{"compound": "tetragonal Zn4GeSiO8", "space_group": "I-4, no. 82", "method": "PBE", "mean electron mass [m_e]": 0.29}
{"compound": "trigonal titanium carbide TiC", "space_group": "P3m1, no. 156", "method": "PBE", "remark": "doubtful: the gap is so narrow that the bands may be crossed or inverted", "calculated band gap [eV]": 0.05}
{"compound": "trigonal lanthanum scandium manganese oxide LaScMn2O6", "space_group": "P-3m1, no. 164", "system": "at the lattice parameters of LuScMn2O6", "method": "PBEsol", "density of states within about 0.2 eV of the Fermi level [states/eV per atom]": 0.131, "spin polarisation near the Fermi level [%]": -25.47, "largest spin moment on one atom [μB]": 3.448}
{"compound": "indium gallium selenide InGaSe2", "system": "nanosheet, at the lattice parameters of InGaS2", "method": "HSE03", "calculated band gap [eV]": 2.27}